Computed values

- interstitial H near the interface of SiO2 on relaxed Si0.25Ge0.75(001), 2.8 Å into the amorphous SiO2 from interface 2, bonded to 1 Ge at charge +1, bonded to 1 H at charge -1: TASK (remark: one site in one model; one charge is only metastable; the defect moves or rebonds away from this site; its depth differs with its charge; the same calculation in HSE06 missed its lab check) transition level above valence band of Si0.25Ge0.75 (+1/0) -0.80 eV